Scandium replacing hafnium neighboring titanium replacing hafnium in ordered Hf0.5Zr0.5O2 in Pc (ordered mixed crystal) was studied in hybrid DFT (HSE06) (remark: the host may rearrange around Sc_Hf–Ti_Hf(+1)), where its net spin moment (charge +1) equals 2 μB.
C on Al's site next to a vacancy of Al in α-Al2O3 in R-3c was studied in hybrid DFT (HSE06) (remark: another spin is within 0.1 eV), where its net spin moment (charge +3) equals 5 μB, its net spin moment (charge +2) equals 4 μB, its net spin moment (charge +1) equals 1 μB and its net spin moment (charge 0) equals 2 μB.
Nitrogen replacing carbon neighboring phosphorus replacing silicon in 4H-SiC was studied in hybrid DFT (HSE06), where its net spin moment (charge +2) equals 0 μB and its net spin moment (charge 0) equals 0 μB.
Be on Ga's site next to Ca on Ga's site in wurtzite GaN in P63mc was studied in hybrid DFT (HSE06) (remark: the host may rearrange around Be_Ga–Ca_Ga(+1)), where its net spin moment (charge +1) equals 1 μB.